DFT (r2SCAN) predicts that TaNbPtAu in P4mm has an Im ε_inter at ħω = 0.5 eV of 72, an Im ε_inter at ħω = 0.75 eV of 30, an Im ε_inter at ħω = 1 eV of 30, an Im ε_inter at ħω = 1.25 eV of 28, an Im ε_inter at ħω = 1.5 eV of 21 and an Im ε_inter at ħω = 2 eV of 23.
DFT (r2SCAN) gives SrIr3Al2 in P6/mmm a hyperbolic spectral bandwidth Δ(ħω) of 0.00 eV and an average interband contribution to Im(ε) in the 800–2500 nm range of 40.
DFT (r2SCAN) gives RaYbAgS3 in C2/m a site-resolved magnetic moment (Ag) of 0.07 Bohr magnetons and a site-resolved magnetic moment (Yb) of 0.64 Bohr magnetons.
DFT (r2SCAN) predicts that LaY4Se5 in C2/m has a Drude plasma frequency of 4.85 eV, a Fermi-surface rms average of v_F of 6.59 ×10⁵ m/s, a bulk resistivity × electron mean free path of 14.9 ×10⁻¹⁶ Ω m², a minimum plasma frequency of 4.56 eV, a ħω_p (max) of 5.11 eV and a resistivity–mean free path product along the best axis of 13.7 ×10⁻¹⁶ Ω m².
DFT (r2SCAN) gives SrLaNi4 in F-43m a real dielectric function ε_1(633 nm) of -1.7 and an ε″(633 nm) of 19.
r2SCAN+rVV10 predicts that CsTcH2Br8 in P-1 has a volume of 28.0 Å3/atom.
r2SCAN+rVV10 gives C14H20O5 in P21 a volume of 7.9 Å3/atom.
r2SCAN+rVV10 gives CaAgPuCl6 in P-31c a volume of 27.0 Å3/atom.